First-principles data

r2SCAN gives SrSnO₃ (R3̄c, #167) an oxygen electric field gradient (Vzz) of 9.32 ×10²¹ V/m², a ηQ(O) of 0.04, a modulus of the oxygen nuclear quadrupole coupling e²Qq/h of 5.77 MHz and a highest NQR transition frequency for O of 1.73 MHz.

r2SCAN predicts that La₂ScPt₃Sn₄ (P4̄m2, #115) has an average imaginary part of the interband relative permittivity (800–2500 nm) of 24.

r2SCAN+U predicts that Cu₃ZnV₄O₁₄ (P1, #1) has an E_hull of 1 meV per atom and a mass density of 3.87 g/cm³.

r2SCAN predicts that HoAu (Cmcm, #63) has a partial DOS of Ho 5d states at EF per eV and Ho atom of 0.89 and a partial DOS of Au 5d states at EF per eV and Au atom of 0.041.

r2SCAN+rVV10 predicts that Ga₂Se₅ (I4/m, #87) has an ab-plane hole mass of 0.52 mₑ and an effective hole mass along the crystallographic c axis of 2.9 mₑ.

r2SCAN predicts that MnNi₆Al₅ (Cmmm, #65) has a D(EF) of 0.43 per eV per atom.

r2SCAN gives Na₄CeHo₃S₈ (R3̄m, #166) a M_tot (excl. Ho 4f) of 1 μB per formula unit and a magnetization excluding the Ho 4f moments of 0.032 T.

r2SCAN gives Ni₃Cu₂Zn₂ (C2/m, #12) an atomic volume of 11.4 Å³/atom.

r2SCAN gives Mg₃Ag₃Ga₂ (P6̄2m, #189) an Ag 4d PDOS per atom integrated over occupied states of 9.8, a silver 4d band centre (filled states only, Fermi level at zero) of -5.23 eV, a Ga 4s PDOS per atom integrated over occupied states of 1.6, a gallium 4s band centre (filled states only, Fermi level at zero) of -6.44 eV, a Ga 4p PDOS per atom integrated over occupied states of 3.2 and a gallium 4p band centre (filled states only, Fermi level at zero) of -2.89 eV.

r2SCAN+U gives Na₂MnIn₂O₆ (C2/m, #12) a hole effective mass along the b axis of 2.4 mₑ, a hole effective mass at 4° from [101] of 5.1 mₑ and a mh* along [101̄] of 17 mₑ.

r2SCAN+rVV10 predicts that C₈H₆AgF₆N₄P (Fdd2, #43) has a N 2p PDOS per atom integrated over occupied states of 3.5, an occupied N 2p band center relative to the valence band maximum of -4.70 eV, a H 1s PDOS per atom integrated over occupied states of 0.7, an occupied H 1s band center relative to the valence band maximum of -6.52 eV, a F 2p PDOS per atom integrated over occupied states of 5.6 and an occupied F 2p band center relative to the valence band maximum of -5.15 eV.

HSE06 gives TlAuS₂ (P4/mbm, #127) a calculated band gap Eg of 0.36 eV.

HSE06 gives Cs3Cd2Br5Cl2 (I4/mmm) a calculated minimum direct band gap of 3.22 eV, a calculated band gap with SOC of 2.70 eV and a calculated minimum direct band gap with spin-orbit coupling of 3.03 eV.

r2SCAN predicts that Zr₃RuRh₂ (P4/mmm, #123) has an intraband plasma frequency of 5.42 eV, a Fermi velocity vF (rms) of 5.05 ×10⁵ m/s, a ρλ of 8.94 ×10⁻¹⁶ Ω m², a min. plasma freq. of 5.40 eV, a maximum plasma energy ħω_p of 5.45 eV and a product of bulk resistivity and mean free path (ρ0λ) along the optimal axis of 8.80 ×10⁻¹⁶ Ω m².

r2SCAN gives TaNbB3 (Cmcm) a reflectivity at 450 nm of 50 %, a reflectivity at 550 nm of 54 %, a reflectivity at 633 nm of 59 % and a reflectivity at 650 nm of 60 %.

r2SCAN+rVV10 gives NaTl₂InCl₆ (P2₁/c, #14) an average Bader charge of Na of 0.88 e, an average Bader charge of Tl of 0.78 e, an average Bader charge of In of 1.76 e and an average Bader charge of Cl of -0.70 e.

r2SCAN predicts that stillwellite-type LaGeBO₅ (P3₁, #144) has an average Bader charge of La of 2.29 e, an average Bader charge of Ge of 2.45 e, an average Bader charge of B of 2.44 e and an average Bader charge of O of -1.44 e.

r2SCAN+rVV10 gives MgInBr₃ (Pnma, #62) an energy separation between the two highest valence bands of 0.00 eV.

r2SCAN gives PtCuAg (P3m1, #156) a real permittivity ε′ at 633 nm of -11 and an ε2 at 633 nm of 15.

r2SCAN+U gives Mn₆OF₁₁ (Cm, #8) a valence band edge splitting ΔEv between spin channels of 0.73 eV and an absolute difference between majority- and minority-spin CBM energies of 2.56 eV.

r2SCAN predicts that calcite-type ScBO₃ has a stiffness matrix element C11 of 351 GPa, a stiffness matrix element C12 of 136 GPa, a stiffness matrix element C13 of 113 GPa, a stiffness matrix element C33 of 215 GPa, a stiffness matrix element C44 of 82.2 GPa and a stiffness matrix element C14 of 30.7 GPa.

HSE06 gives MoSI (F4̄3m, #216) a calculated band gap Eg of 1.71 eV.

r2SCAN gives AgAu7Al2 (I4/mmm) a real permittivity ε′ at 633 nm of -21 and an ε2 at 633 nm of 7.3.

r2SCAN gives NiCuAl (Cmcm, #63) a spectral position of the reflectivity minimum of 450 nm and a reflectance at the dip minimum of 33 %.